Simulation summary

Compound  Case  Method  Remark  Result
Ru(0001) (clean surface)  reaction SiH(NMe2)3 → Si(NMe2)3* + H* (SiH(NMe2)3 = tris(dimethylamino)silane) at a full inhibitor layer of (dimethylamino)trimethylsilane (bound by SiMe3(NMe2) → SiC5H14N* + ½ H2; 1.9 per nm²), less one molecule per cell,, cell footprint 1.57 nm², gas pressure set to 10 Pa  transition-state theory on rev-vdW-DF2//r2SCAN+rVV10  not checked against measurements; with estimated vibrations  log10 of the reaction probability per impingement at T = 250 °C 0.0
the gas-phase ligand exchange NbCl5 + SiH2I2 → NbCl4I + SiH2ClI  -  transition-state theory with Eckart tunneling on ωB97M-V//ωB97X-D3(BJ)  not checked against measurements  log₁₀ reaction probability per collision (100 °C, high-pressure limit) -15.4; log₁₀ reaction probability per collision (200 °C, high-pressure limit) -13.4; log₁₀ reaction probability per collision (300 °C, high-pressure limit) -12.0; log₁₀ reaction probability per collision (400 °C, high-pressure limit) -11.1
reaction of TiBr4 with SiHCl3 to form Ti(SiCl3)Br3 and HBr in the gas phase  -  transition-state theory with Eckart tunneling on ωB97M-V//ωB97X-D3(BJ)  not checked against measurements  log₁₀ reaction probability per collision (100 °C, high-pressure limit) -32.8; log₁₀ reaction probability per collision (200 °C, high-pressure limit) -26.8; log₁₀ reaction probability per collision (300 °C, high-pressure limit) -22.9; log₁₀ reaction probability per collision (400 °C, high-pressure limit) -20.1
gas-phase oxidative addition Rh(C2H4)2(acac) + H2 → RhH2(C2H4)2(acac)  acac: acetylacetonate  transition-state theory with Eckart tunneling on ωB97M-V//ωB97X-D3(BJ)  this method missed its lab check on rates; may be far slower at low pressure  log₁₀ reaction probability per collision (100 °C, high-pressure limit) -13.0; log₁₀ reaction probability per collision (200 °C, high-pressure limit) -10.8; log₁₀ reaction probability per collision (300 °C, high-pressure limit) -9.4; log₁₀ reaction probability per collision (400 °C, high-pressure limit) -8.5
the gas-phase reaction HN(CH3)2 + Si(NH2)(OSiH3)3 → NH3 + Si(OSiH3)3(N(CH3)2)  second reactant: a molecular model of an amino group on oxide; surface modeled: silicon oxynitride  transition-state theory with Eckart tunneling on ωB97M-V//ωB97X-D3(BJ)  not checked against measurements; part of the path wasn't followed, so the barrier may be higher  log₁₀ reaction probability per collision (100 °C, high-pressure limit) -20.1; log₁₀ reaction probability per collision (200 °C, high-pressure limit) -17.5; log₁₀ reaction probability per collision (300 °C, high-pressure limit) -15.8; log₁₀ reaction probability per collision (400 °C, high-pressure limit) -14.5
AlN(0001) surface terminated by NH2 on three quarters of the top Al and by NH3 on the remaining quarter  reaction Ru(cymene)(chd) → Ru(cymene)* + chd (Ru(cymene)(chd) = (1,3-cyclohexadiene)(p-cymene)ruthenium), cell footprint 1.00 nm², gas pressure set to 10 Pa  transition-state theory on r2SCAN+rVV10  this method missed its lab check on sticking probabilities; a lower path may exist; an upper limit; from a constrained structure, not a true saddle; the polar slab has an unscreened field; with estimated vibrations  log10 of the reaction probability per impingement at T = 250 °C -26.7
TiN (100), bare  reaction Ru(PhEt)(Et-chd) → Ru(PhEt)* + Et-chd* (Ru(PhEt)(Et-chd) = (1-ethyl-1,4-cyclohexadiene)(ethylbenzene)ruthenium) at a full inhibitor layer of pyridine (bound by pyridine → C5H4N* + ½ H2; 4.5 per nm²), less one molecule per cell,, cell footprint 1.78 nm², gas pressure set to 10 Pa  transition-state theory on r2SCAN+rVV10  not checked against measurements; from a constrained structure, not a true saddle; with estimated vibrations  log10 of the reaction probability per impingement at T = 250 °C -42.5
gas-phase reaction MoOCl4 + Si(OH)(CH3)(OSiH3)2 → MoO(OSi(CH3)(OSiH3)2)Cl3 + HCl  second reactant: a molecular model of a silanol beside a methyl; surface modeled: a low-k organosilicate  transition-state theory with Eckart tunneling on ωB97M-V//ωB97X-D3(BJ)  not checked against measurements  log₁₀ reaction probability per collision (100 °C, high-pressure limit) -7.2; log₁₀ reaction probability per collision (200 °C, high-pressure limit) -7.2; log₁₀ reaction probability per collision (300 °C, high-pressure limit) -7.2; log₁₀ reaction probability per collision (400 °C, high-pressure limit) -7.2
Mo(110) (clean surface)  reaction MoO2Cl2 → MoOCl2* + O* at a full inhibitor layer of butylamine (bound by BuNH2 → C4H10N* + ½ H2; 5.9 per nm²), less one molecule per cell,, cell footprint 1.54 nm², gas pressure set to 10 Pa  transition-state theory on optB88-vdW//r2SCAN+rVV10  not checked against measurements; from a constrained structure, not a true saddle; the top may be a constrained point on the way into the layer; with estimated vibrations  log10 of the reaction probability per impingement at T = 400 °C -0.2
bare Ir(111)  reaction H2 → H* + H*, 1.02 nm² cell, gas at 10 Pa  transition-state theory on r2SCAN+rVV10  this method missed its lab check on barriers; no saddle was found  log10 of the reaction probability per impingement at T = 250 °C 0.0
the gas-phase silylation CoCl2 + SiH4 → Co(SiH3)Cl + HCl  -  transition-state theory with Eckart tunneling on ωB97M-V//ωB97X-D3(BJ)  not checked against measurements  log₁₀ reaction probability per collision (100 °C, high-pressure limit) -21.3; log₁₀ reaction probability per collision (200 °C, high-pressure limit) -17.2; log₁₀ reaction probability per collision (300 °C, high-pressure limit) -14.5; log₁₀ reaction probability per collision (400 °C, high-pressure limit) -12.6
W(110) (clean surface)  reaction MoCl5 → MoCl4* + Cl* at a full inhibitor layer of trichloro(propyl)silane (bound by Si(nPr)Cl3 → SiC3H7* + 3 Cl*; 1.3 per nm²), cell footprint 1.48 nm², gas pressure set to 10 Pa  transition-state theory on optB88-vdW//r2SCAN+rVV10  not checked against measurements; from a constrained structure, not a true saddle; the inhibitors move aside, over an unknown barrier; with estimated vibrations  log10 of the reaction probability per impingement at T = 400 °C 0.0
the gas-phase silylation NbF5 + Si2H6 → Nb(SiH3)F4 + SiH3F  -  transition-state theory with Eckart tunneling on ωB97M-V//ωB97X-D3(BJ)  not checked against measurements; part of the path wasn't followed, so the barrier may be higher  log₁₀ reaction probability per collision (100 °C, high-pressure limit) -19.3; log₁₀ reaction probability per collision (200 °C, high-pressure limit) -16.3; log₁₀ reaction probability per collision (300 °C, high-pressure limit) -14.4; log₁₀ reaction probability per collision (400 °C, high-pressure limit) -13.0
gas-phase reaction HfCp2Cl2 + SiH3OH → Hf(OSiH3)CpCl2 + CpH  second reactant: a molecular model of a lone silanol, in its smallest model; surface modeled: silica  transition-state theory with Eckart tunneling on ωB97M-V//ωB97X-D3(BJ)  not checked against measurements; part of the path wasn't followed, so the barrier may be higher  log₁₀ reaction probability per collision (100 °C, high-pressure limit) -14.2; log₁₀ reaction probability per collision (200 °C, high-pressure limit) -12.5; log₁₀ reaction probability per collision (300 °C, high-pressure limit) -11.4; log₁₀ reaction probability per collision (400 °C, high-pressure limit) -10.5
protonolysis channel of the gas-phase NbF5 + (CH3)2NNH2 reaction leading to Nb(CH3N(CH3)NH)F4 + HF  -  transition-state theory with Eckart tunneling on ωB97M-V//ωB97X-D3(BJ)  this method missed its lab check on rates; the pair may be trapped as a complex  log₁₀ reaction probability per collision (100 °C, high-pressure limit) -6.2; log₁₀ reaction probability per collision (200 °C, high-pressure limit) -6.1; log₁₀ reaction probability per collision (300 °C, high-pressure limit) -6.0; log₁₀ reaction probability per collision (400 °C, high-pressure limit) -6.0
NbF4 + SiH3F abstraction channel of the gas-phase NbF5 + SiH3 reaction  -  transition-state theory with Eckart tunneling on ωB97M-V//ωB97X-D3(BJ)  not checked against measurements; overstated, as the saddle lies below the reactants  log₁₀ reaction probability per collision (100 °C, high-pressure limit) -4.5; log₁₀ reaction probability per collision (200 °C, high-pressure limit) -4.4; log₁₀ reaction probability per collision (300 °C, high-pressure limit) -4.3; log₁₀ reaction probability per collision (400 °C, high-pressure limit) -4.2
amorphous Al2O3 with 7.2 OH per 100 Å² of surface  reaction O-H* + MoCl5 → O-MoCl4* + HCl at a full inhibitor layer of pyrrole (bound by pyrrole + OH* → C4H4N* + H2O; 2.7 per nm²), less one molecule per cell,, cell footprint 1.11 nm², gas pressure set to 10 Pa  transition-state theory on HSE06-D3(BJ)//r2SCAN+rVV10  not checked against measurements; an unconfirmed saddle; one patch of a glass that a learned potential made; the slab has a lower form; with estimated vibrations  log10 of the reaction probability per impingement at T = 400 °C 0.0
amorphous Si3N4 with surface densities of 4.3 NH2 and 4.3 NH per nm²  reaction N-H* + Hf(NEtMe)4 → N-Hf(NEtMe)3* + HNEtMe (Hf(NEtMe)4 = tetrakis(ethylmethylamido)hafnium) at a full inhibitor layer of acetylacetone (enol) (bound by Hacac + NH2* → C5H7O2* + NH3; 3.4 per nm²), less one molecule per cell,, cell footprint 1.16 nm², gas pressure set to 10 Pa  transition-state theory on optB88-vdW//r2SCAN+rVV10  not checked against measurements; from a constrained structure, not a true saddle; its edge-sharing tetrahedra may be unusually reactive; one patch of a glass that a learned potential made; the slab has a lower form; with estimated vibrations  log10 of the reaction probability per impingement at T = 250 °C -21.4
the gas-phase ligand exchange BBr3 + AlCl3 → BBr2Cl + AlBrCl2  -  transition-state theory with Eckart tunneling on ωB97M-V//ωB97X-D3(BJ)  not checked against measurements; overstated, as the saddle lies below the reactants  log₁₀ reaction probability per collision (100 °C, high-pressure limit) -1.9; log₁₀ reaction probability per collision (200 °C, high-pressure limit) -2.7; log₁₀ reaction probability per collision (300 °C, high-pressure limit) -3.2; log₁₀ reaction probability per collision (400 °C, high-pressure limit) -3.5
gas-phase reaction HfF4 + HI → HfF3I + HF  -  transition-state theory with Eckart tunneling on ωB97M-V//ωB97X-D3(BJ)  this method missed its lab check on rates  log₁₀ reaction probability per collision (100 °C, high-pressure limit) -7.7; log₁₀ reaction probability per collision (200 °C, high-pressure limit) -6.8; log₁₀ reaction probability per collision (300 °C, high-pressure limit) -6.2; log₁₀ reaction probability per collision (400 °C, high-pressure limit) -5.7
amorphous SiO2 with 4.1 OH per 100 Å² of surface  reaction [C4H9O3P]H* + Hf(OtBu)4 → [C4H9O3P]Hf(OtBu)3* + tBuOH (Hf(OtBu)4 = tetrakis(tert-butoxo)hafnium) at a full inhibitor layer of butylphosphonic acid (bound by BuPO3H2 + OH* → PC4H10O3* + H2O; 3.4 per nm²), cell footprint 1.45 nm², gas pressure set to 10 Pa  transition-state theory on rev-vdW-DF2//r2SCAN+rVV10  not checked against measurements; from a constrained structure, not a true saddle; one patch of a glass that a learned potential made; the slab has a lower form; the top may be a constrained point on the way into the layer; with estimated vibrations  log10 of the reaction probability per impingement at T = 250 °C -12.0
the gas-phase reaction MoO2Br2 + SiH(OSiH3)3 → MoH(O)2Br + SiBr(OSiH3)3  second reactant: a molecular model of a hydride; surface modeled: silica  transition-state theory with Eckart tunneling on ωB97M-V//ωB97X-D3(BJ)  not checked against measurements  log₁₀ reaction probability per collision (100 °C, high-pressure limit) -20.7; log₁₀ reaction probability per collision (200 °C, high-pressure limit) -17.8; log₁₀ reaction probability per collision (300 °C, high-pressure limit) -15.8; log₁₀ reaction probability per collision (400 °C, high-pressure limit) -14.4
ScBr2 + HBr abstraction channel of the gas-phase H + ScBr3 reaction  -  transition-state theory with Eckart tunneling on ωB97M-V//ωB97X-D3(BJ)  not checked against measurements; in ωB97M-V at 300 °C it's limited by the products' separation, so only an upper bound; overstated, as the saddle lies below the reactants  log₁₀ reaction probability per collision (100 °C, high-pressure limit) -5.4; log₁₀ reaction probability per collision (200 °C, high-pressure limit) -4.0; log₁₀ reaction probability per collision (300 °C, high-pressure limit) -3.2; log₁₀ reaction probability per collision (400 °C, high-pressure limit) -2.6
gas-phase reaction HfCp2Cl2 + cyclo[NHSiH2NHSiH2] → Hf(NHSiH2NHSiH2(cyclo[CHCHCHCHCH]))CpCl2  second reactant: a molecular model of a silazane ring of two Si; surface modeled: silicon nitride  transition-state theory with Eckart tunneling on ωB97M-V//ωB97X-D3(BJ)  not checked against measurements; a structure keeps a stray imaginary mode  log₁₀ reaction probability per collision (100 °C, high-pressure limit) -20.6; log₁₀ reaction probability per collision (200 °C, high-pressure limit) -17.7; log₁₀ reaction probability per collision (300 °C, high-pressure limit) -15.8; log₁₀ reaction probability per collision (400 °C, high-pressure limit) -14.4